Computed values

[PBEsol on r2SCAN+rVV10 geometries] a free-standing (011) film of 4 cation layers cut from polar orthorhombic (Pca21) Hf0.5Zr0.5O2, polar axis c, Hf and Zr in alternate planes, with 1 × (F⁻ added on the positive face and O replaced by F on the negative face) per 37 Å² cell (remark: not checked against measurements; the bare film is only metastable): reaction energy per pair of surface charges added to the bare film, consuming HF and releasing H₂O (negative = favorable) = -4.041 eV
[one-shot HSE06 on r2SCAN+rVV10 orbitals and geometries] substrate-free ZrO₂ film with a thickness of 6 cation layers, cut parallel to the (010) plane of the polar Pca21 crystal, polar axis c, with 2 × (O replaced by NH) on each face per 27 Å² cell (remark: not checked against measurements; the bare film is only metastable): surface functionalization energy per O replaced by NH (from the bare film, reactant NH₃, byproduct H₂O, negative if downhill) = 0.839 eV
[one-shot HSE06 on r2SCAN+rVV10 orbitals and geometries] substrate-free HfO₂ film with a thickness of 8 cation layers, cut parallel to the (101) plane of the polar Pca21 crystal, polar axis c, 1×2 cell, with 1 × (OH⁻ added on the positive face and H⁺ added on the negative face) per 73 Å² cell (remark: not checked against measurements; includes the effect of the field from its faces' net charge; the bare film is only metastable): H₂O adsorption energy per pair of charges placed on the faces, relative to the clean slab (negative if exothermic) = -3.574 eV